HSE06+D3(BJ) predicts that an extra hydrogen atom in an interstitial position near the boundary between Al2O3 (amorphous) and MoS2 (monolayer) (1.0 Å from interface 1 in a-Al2O3, bonded to 1 O for q = +1 and to 1 S for q = -1) (remark: one site in one model; shallow levels aren't counted) has a charge state stable throughout the bandgap of single-layer MoS2 of 1 e.